Simulation summary

crystal	system	functional	remark	core-level O 1s binding-energy shift (relative to its element's mean in the defect-free film) [eV]
amorphous In-Ga-Zn-O (In:Ga:Zn = 3:2:1)	O atom (neighbours Ga at 1.81 Å (which has 4 O), Zn at 1.94 Å (3 O), In at 2.09 Å (5 O); 2.86 Å from the defect) at an O vacancy (charge 0; the missing O was bonded to 1 Ga and 3 Zn; nearest metals Zn at 1.6 Å, Ga at 1.7 Å, Zn at 2.3 Å, Zn at 2.5 Å and In at 3.2 Å)	HSE06 ΔSCF on r²SCAN geometries	not checked against measurements; a learned potential made the glass	0.12